Simulation summary

1. tetragonal NaAgZn2F6 [P4/mmm]: HSE (remark: doubtful) harmonic mean of the directional hole effective masses 1.150 m_e
2. monoclinic HfWO5 [C2/m], +0.5% uniaxial strain along [001]: GGA-PBEsol harmonic mean of the directional hole effective masses 2.174 m_e, strain energy 0.135 meV per atom, uniaxial stress σ (positive in tension) 0.697 GPa
3. rhombohedral Ge3AsO4F3 [R3]: r²SCAN harmonic mean of the directional hole effective masses 2.346 m_e
4. monoclinic CaSc2SiO6 [Cc]: r²SCAN (remark: doubtful) harmonic mean of the directional hole effective masses 2.947 m_e
5. trigonal Cd5ZnSSe5 [P3m1], -3% biaxial strain in the (0001) plane: r²SCAN harmonic mean of the directional hole effective masses 0.295 m_e, avg. in-plane stress (+ = tension) -2.676 GPa
6. monoclinic Cd3S2Te [Cm], +4.5% biaxial strain in the (001) plane: r²SCAN harmonic mean of the directional hole effective masses 0.500 m_e, avg. in-plane stress (+ = tension) 3.604 GPa
7. tetragonal KGaGeO4 [I-4], -3% uniaxial strain along [110], other dimensions held: r²SCAN (remark: doubtful) harmonic mean of the directional hole effective masses 3.991 m_e
8. rhombohedral SrHfS3 [R-3]: revTPSS harmonic mean of the directional hole effective masses 0.609 m_e